DFT results

With HSEsol, we obtain for ordered Na$_{0.5}$Li$_{0.5}$CaBr$_3$ in R3 (in the NaLiCa$_2$Cl$_6$ lattice) a computed minimum direct band gap of 6.136 eV.
Calculations on RhKF$_6$ in R-3 (ε$_{biax}$ = -1% in the (10-10) plane) with DFT (LDA) yield a total magnetic moment per atom of 0.25 μB per atom.
With EAM (force field), we obtain for ZrGa2-type Al$_2$Ti (ε$_{biax}$ = +2.25% in the (100) plane) an E$_{strain}$ of 2.180 meV atom⁻¹ and a direction-averaged in-plane stress σ$_{ip}$ (positive for tension) of 0.757 GPa.
With DFT-PBEsol, we obtain for Zr$_2$Hf$_3$N$_4$ in C2/m (ε$_{biax}$ = -1.2% in the (001) plane) a DOS near E$_F$ (about ±0.2 eV) of 0.340 states/eV per atom, an E$_{strain}$ of 5.452 meV atom⁻¹ and a direction-averaged in-plane stress σ$_{ip}$ (positive for tension) of -5.777 GPa.
Calculations on Ag$_2$Rh$_4$HfSi in P4/mmm with DFT-PBEsol yield an enthalpy of formation of -0.40 eV atom⁻¹.
With hybrid DFT (HSE06), we obtain for Cu$_2$ZrK$_2$S$_4$ in C2/m a computed minimum direct band gap of 0.934 eV.
Calculations on ZnNi$_4$Hf in F-43m with PET-OMat-S (machine-learned potential) yield a volume per atom of 12.7 Å^3/atom.
With DFT (r2SCAN), we obtain for PbMg2Se2Te in P3m1 a theoretical density of 5.948 g cm⁻³, a unit-cell edge length a of 4.109 Å and a mean bond length between the Mg site and its 6 nearest neighbours of 2.840 Å.
With DFT-PBEsol, we obtain for Zn$_8$Si in I4/mmm (remark: doubtful: the k-mesh, or the interpolation on it, may be too coarse) a DOS near E$_F$ (about ±0.2 eV) of 0.273 states/eV per atom.
Calculations on Co$_3$Y in R-3m with DFT (r2SCAN) yield a total magnetic moment per atom of 0.98 μB per atom. Experimentally, it has a saturation moment per atom of 0.38 μB (crystalline, average Co moment).
Calculations on V$_3$Ca$_2$O$_8$ in C2/m (ε$_{biax}$ = -0.75% in the (001) plane) with hybrid DFT (HSE06) yield a longest Ca–neighbour distance in the first coordination sphere of 2.406 Å and an out-of-plane strain ε$_⊥$ for the (001) orientation of 0.673 %.
With HSEsol, we obtain for CoOs$_4$Hf$_5$ in P4/mmm (+3% (001) biaxial strain, out-of-plane dimension fixed) a computed band-gap energy of 0.00 eV.